Simulation summary

Nb2FeNiSn2 (I-42d) was studied in r²SCAN, where its in-plane (ab) electron effective mass equals 0.77 m_e and its c-axis electron effective mass equals 1.3 m_e. Within r²SCAN+rVV10, GaHfCl5 (C2/c) is found to have a c-axis electron effective mass of 0.90 m_e, a conduction-band effective mass along b of 1.7 m_e and a me* (⊥ bc) of 2.1 m_e. Within r²SCAN+rVV10, hexagonal CdRbP (P6₃/mmc, #194) is found to have an in-plane (ab) electron effective mass of 0.068 m_e and a c-axis electron effective mass of 0.33 m_e. monoclinic TlRb₅I₆ (C2/m, #12) was studied in r²SCAN+rVV10, where its effective electron mass in the a direction equals 0.80 m_e, its conduction-band effective mass along b equals 0.82 m_e and its electron effective mass perpendicular to the ab plane equals 3.6 m_e. Within r²SCAN+U, trigonal FeCoNaF₆ (P3̄1c, #163) is found to have an in-plane (ab) electron effective mass of 49 m_e. Within r²SCAN, monoclinic GeTe₂O₆ (C2/c, #15) is found to have an effective electron mass at 8° to the c direction of 2.0 m_e, a conduction-band effective mass along b of 2.6 m_e and an electron mass in a direction 8° away from the perpendicular to the b–c plane of 2.8 m_e. monoclinic Co₂ZrHfSb₂ (Pm, #6) was studied in r²SCAN, where its conduction-band effective mass along b equals 1.4 m_e, its electron mass 2° off the a-axis equals 1.4 m_e and its me* (2° from c*) equals 1.5 m_e. monoclinic MoMnSr₂O₆ (C2/c, #15) was studied in r²SCAN+U, where its conduction-band effective mass along b equals 0.82 m_e and its c-axis electron effective mass equals 0.83 m_e. Within r²SCAN+U, columbite-(Fe) (Nb₂FeO₆) is found to have a conduction-band effective mass along b of 5.0 m_e, a c-axis electron effective mass of 6.3 m_e and an effective electron mass in the a direction of 7.5 m_e. C14H11O4Rb (C2/c) was studied in r²SCAN+rVV10, where its conduction-band effective mass along b equals 2.5 m_e, its c-axis electron effective mass equals 3.1 m_e and its me* (⊥ bc) equals 6.1 m_e. Within r²SCAN+rVV10, orthorhombic Zn₃Cs₂GeP₄ (C222, #21) is found to have a c-axis electron effective mass of 0.19 m_e, an effective electron mass in the a direction of 0.19 m_e and a conduction-band effective mass along b of 5.1 m_e. trigonal YCaRbBr₆ (P3̄1c, #163) was studied in r²SCAN+rVV10, where its in-plane (ab) electron effective mass equals 6.7 m_e and its c-axis electron effective mass equals 13 m_e. Within r²SCAN+rVV10, triclinic C₁₂H₈CuIN₄ (P1̄, #2) is found to have a me* at 13° from [11̄0] of 5.1 m_e, a me* at 20° from [111] of 8.0 m_e and a me* at 8° from [111̄] of 27 m_e. Within r²SCAN, rhombohedral Mg₃K₂CsH₉ (R3̄m, #166) is found to have an in-plane (ab) electron effective mass of 0.40 m_e and a c-axis electron effective mass of 0.52 m_e. Within r²SCAN, triclinic Np₃NiO₁₀ (P1̄, #2) is found to have an effective electron mass at 2° to the c direction of 5.8 m_e and a me* at 7° from [11̄0] of 17 m_e. Within r²SCAN+U, triclinic MoSn₂CsF₈ (P1̄, #2) is found to have a me* (5° from c*) of 0.43 m_e, a me* at 3° from [110] of 1.6 m_e and a me* at 6° from [11̄0] of 2.0 m_e. Within r²SCAN, orthorhombic HfCdCsF₇ (Cmcm, #63) is found to have an effective electron mass in the a direction of 0.58 m_e, a c-axis electron effective mass of 0.59 m_e and a conduction-band effective mass along b of 0.61 m_e. orthorhombic NbCrO₄ (Pbcn, #60) was studied in r²SCAN+U, where its c-axis electron effective mass equals 1.2 m_e, its effective electron mass in the a direction equals 1.2 m_e and its conduction-band effective mass along b equals 1.6 m_e. triclinic C₂₄H₂₄FeN₆O₂S₂ (P1̄, #2) was studied in r²SCAN+rVV10, where its effective electron mass at 3° to the c direction equals 1.7 m_e, its electron mass 3° off the a-axis equals 5.5 m_e and its effective electron mass at 2° to the b* axis equals 36 m_e. Within r²SCAN, tetragonal Pt₄Ti₂HfSb₄ (I4̄2m, #121) is found to have an in-plane (ab) electron effective mass of 1.9 m_e and a c-axis electron effective mass of 0.53 m_e. Within r²SCAN+U+rVV10, tetragonal WTl₂OF₅ (I4mm, #107) is found to have an in-plane (ab) electron effective mass of 1.1 m_e and a c-axis electron effective mass of 0.45 m_e. Within r²SCAN+rVV10, monoclinic Pu₂ScBr₆ (C2/m, #12) is found to have a conduction-band effective mass along b of 4.7 m_e and a me* at 26° from [101] of 14 m_e. Within r²SCAN+rVV10, monoclinic MgSb₂F₈ (C2/m, #12) is found to have a conduction-band effective mass along b of 0.83 m_e, a me* (29° from c*) of 1.1 m_e and a me* at 7° from [101̄] of 3.2 m_e. hexagonal In₂TeSe (P6̄m2, #187) was studied in r²SCAN+rVV10, where its in-plane (ab) electron effective mass equals 0.15 m_e and its c-axis electron effective mass equals 0.075 m_e.